First-principles data

1. B1 C1 Pd1 Y1, (100)-cut slab, ≈9-Å-thick layer with the outermost Pd substituted by Rh, indices in the ordered crystal's lattice basis: DFT-r2SCAN DOS within ~0.2 eV of EF 0.275 states/eV per atom
2. PbCd5S6 in Pm, neutral S vacancy (site 4 of 6), 24-atom cell, from the pure elements: DFT-PBEsol defect formation energy 2.75 eV
3. (112̄0) hexagonal Te1 Zn1 surface in P6₄22, no. 181, film thickness 7.1 Å: DFT-r2SCAN calculated energy gap 0.89 eV [experiment: bulk Te1 Zn1 (zincblende, F-43m): band gap 2.28 eV (300 K)]
4. (100) tetragonal Mo1 Nb5 Ti2 surface in I4/mmm, no. 139, film thickness 9.1 Å: SOGGA DOS within ~0.2 eV of EF 1.459 states/eV per atom
5. In3Ga2As4Sb in R3m, (11-20) surface, 4.2 Å film: DFT-HSE06 E_vac − E_CBM 3.47 eV
6. monoclinic Hf1 Sb1 Te4 in C2/m, no. 12, 2D form, 2L: DFT (LDA) WF 5.33 eV
7. monoclinic Br6 Cs1 I3 Rb2 in C2/m, no. 12: DFT-r2SCAN (remark: doubtful) harmonic mean of the directional hole effective masses 1.379 mₑ
8. (100) tetragonal Co1 Ge2 Ru1 Sr1 surface in I4̄m2, no. 119, film thickness 8.2 Å: r²SCAN+rVV10 valence band maximum below the vacuum level 4.19 eV
9. cubic Al1 Co1 Ir1 Mg1 in F4̄3m, no. 216: PET-OMat-S (machine-learned potential) K0 155 GPa
10. (010) orthorhombic Mg5 Rh6 Sn1 surface in Cmmm, no. 65, film thickness 6.6 Å: HISS calculated energy gap 0.00 eV
11. Mg3Si2 in P4/mbm: LAK (remark: doubtful: it includes the strain energy of another functional's geometry) heat of formation 0.04 eV atom⁻¹
12. LaScCu4 in P6/mmm, (10-10) surface, 3.7 Å film: r²SCAN+rVV10 WF 4.34 eV
13. Ti5Ge3N in P63/mcm, C substituting for N, 1 in 4: DFT-r2SCAN DOS within ~0.4 eV of EF 0.547 states/eV per atom
14. (110) tetragonal Ge2 Nb1 Si4 W2 surface in I4mm, no. 107, film thickness 6.9 Å: HISS WF 4.38 eV
15. (010) orthorhombic Cu5 Sc6 Zn1 surface in Cmmm, no. 65, film thickness 13.7 Å: DFT-HSE06 DOS within ~0.2 eV of EF 0.632 states/eV per atom
16. trigonal Ga2 In1 P3 in P3m1, no. 156: DFT-PBEsol calculated largest energy gap near the Fermi level 0.874 eV, calculated HOMO-LUMO energy gap ΔEHL 0.874 eV